V2MoRu3 (space group P4/mmm) by MACE-MPA-0 (machine-learned potential) => elastic constant C44 88.82 GPa, polycrystalline Poisson's ratio ν (Hill average) 0.328, polycrystalline longitudinal sound velocity 5.941 km/s, transverse sound velocity vt of the polycrystalline aggregate 3.006 km/s, Debye characteristic temperature from elastic data 416.6 K
CsSrCl3 (space group P4/mbm) by PET-OMat-S+D3(BJ) (machine-learned potential) => elastic constant C44 7.03 GPa, polycrystalline Poisson's ratio ν (Hill average) 0.310, polycrystalline longitudinal sound velocity 3.323 km/s, transverse sound velocity vt of the polycrystalline aggregate 1.744 km/s, Debye characteristic temperature from elastic data 177.2 K
Ta6VFe (space group I4/mmm) by PET-OMat-S (machine-learned potential) => elastic constant C44 42.75 GPa, polycrystalline Poisson's ratio ν (Hill average) 0.390, polycrystalline longitudinal sound velocity 4.150 km/s, transverse sound velocity vt of the polycrystalline aggregate 1.764 km/s, Debye characteristic temperature from elastic data 232.4 K
Co3Ni3Cu (space group R3m) by SevenNet-0 (machine-learned potential) => elastic constant C44 42.37 GPa, polycrystalline Poisson's ratio ν (Hill average) 0.360
Cd2Cu3Ga (space group P63/mmc) by SevenNet-l3i5 (machine-learned potential) => elastic constant C44 18.85 GPa, maximum phonon frequency at Γ (simulation cell) 260.8 1/cm, polycrystalline Poisson's ratio ν (Hill average) 0.402, polycrystalline longitudinal sound velocity 3.941 km/s, transverse sound velocity vt of the polycrystalline aggregate 1.594 km/s, Debye characteristic temperature from elastic data 216.2 K
Sc4CSn2 (space group I4/mmm) by PBEsol => elastic constant C44 23.84 GPa, polycrystalline Poisson's ratio ν (Hill average) 0.266, polycrystalline longitudinal sound velocity 5.466 km/s, transverse sound velocity vt of the polycrystalline aggregate 3.086 km/s, Debye characteristic temperature from elastic data 373.1 K
CdZn4S4Se (space group I-4m2) by Stillinger-Weber (force field) => elastic constant C44 33.18 GPa, polycrystalline Poisson's ratio ν (Hill average) 0.322, polycrystalline longitudinal sound velocity 5.159 km/s, transverse sound velocity vt of the polycrystalline aggregate 2.642 km/s, Debye characteristic temperature from elastic data 317.4 K
IrPd (space group Fddd) by PET-OMat-S (machine-learned potential) => elastic constant C44 113.0 GPa, polycrystalline Poisson's ratio ν (Hill average) 0.325, polycrystalline longitudinal sound velocity 4.806 km/s, transverse sound velocity vt of the polycrystalline aggregate 2.447 km/s, Debye characteristic temperature from elastic data 333.0 K
SrEuCa12 (space group R-3) by MACE-MPA-0 (machine-learned potential) => elastic constant C44 7.35 GPa, maximum phonon frequency at Γ (simulation cell) 155.6 1/cm, ΔE_mix vs. R-3 EuCa6 and R-3 SrCa6 1.857 meV per atom, polycrystalline Poisson's ratio ν (Hill average) 0.300, polycrystalline longitudinal sound velocity 3.668 km/s, transverse sound velocity vt of the polycrystalline aggregate 1.960 km/s
Cd3Zn2Se2Te3 (space group R3m) by MACE-MPA-0 (machine-learned potential) => elastic constant C44 13.16 GPa, polycrystalline Poisson's ratio ν (Hill average) 0.331, polycrystalline longitudinal sound velocity 3.385 km/s, transverse sound velocity vt of the polycrystalline aggregate 1.702 km/s, Debye characteristic temperature from elastic data 180.4 K
ZrTiSn (space group P-62m) by PET-MAD-S 1.6 (machine-learned potential) => elastic constant C44 65.38 GPa, polycrystalline Poisson's ratio ν (Hill average) 0.305, polycrystalline longitudinal sound velocity 4.965 km/s, transverse sound velocity vt of the polycrystalline aggregate 2.629 km/s, Debye characteristic temperature from elastic data 316.6 K
CsAuO (space group I4/mmm) by MACE-MPA-0 (machine-learned potential) => elastic constant C44 5.97 GPa, polycrystalline Poisson's ratio ν (Hill average) 0.337, polycrystalline longitudinal sound velocity 2.254 km/s, transverse sound velocity vt of the polycrystalline aggregate 1.118 km/s, Debye characteristic temperature from elastic data 122.3 K
TiNbRu2 (space group P4/mmm) by PET-OMAD-S (machine-learned potential) => elastic constant C44 77.62 GPa, polycrystalline Poisson's ratio ν (Hill average) 0.349, polycrystalline longitudinal sound velocity 5.795 km/s, transverse sound velocity vt of the polycrystalline aggregate 2.789 km/s, Debye characteristic temperature from elastic data 380.4 K
La2Al2Se (space group R-3m) by SevenNet-0 (machine-learned potential) => elastic constant C44 32.13 GPa, polycrystalline Poisson's ratio ν (Hill average) 0.334, polycrystalline longitudinal sound velocity 4.549 km/s, transverse sound velocity vt of the polycrystalline aggregate 2.269 km/s, Debye characteristic temperature from elastic data 252.3 K
TiTa2Ru4Al (space group P4/mmm) by PET-MAD-S 1.6 (machine-learned potential) => elastic constant C44 90.08 GPa, polycrystalline Poisson's ratio ν (Hill average) 0.271, polycrystalline longitudinal sound velocity 5.179 km/s, transverse sound velocity vt of the polycrystalline aggregate 2.903 km/s, Debye characteristic temperature from elastic data 390.3 K
BaPdCuGa (space group R3m) by MACE-MPA-0 (machine-learned potential) => elastic constant C44 10.68 GPa, polycrystalline Poisson's ratio ν (Hill average) 0.312, polycrystalline longitudinal sound velocity 3.265 km/s, transverse sound velocity vt of the polycrystalline aggregate 1.707 km/s, Debye characteristic temperature from elastic data 196.9 K